crystalline Al3Tc on amorphous Al2O3 with 7 O/nm² between them
functional: r²SCAN with HSE06 band edges
remark: a learned potential made the glass; doubtful
Schottky barrier Φ_p: 4.685 eV

MoSi3 on amorphous ZrO2
functional: r²SCAN with HSE06 band edges
remark: a learned potential made the glass; doubtful
Schottky barrier Φ_p: 3.916 eV

crystalline W3NbC4/a-ZrO2
functional: r²SCAN with HSE06 band edges
remark: a learned potential made the glass; doubtful
Schottky barrier Φ_p: 3.936 eV

4H-SiC/a-Al0.8In0.2O1.5 interface
functional: r²SCAN with hybrid band edges
remark: a learned potential made the glass
valence band offset (barrier for holes): 2.892 eV